According to r2SCAN+rVV10, a Sn atom (bonded to 4 I) of gaseous tin tetraiodide (SnI4) (isolated gas-phase molecule) has a bond length Sn-I of 2.68 Å.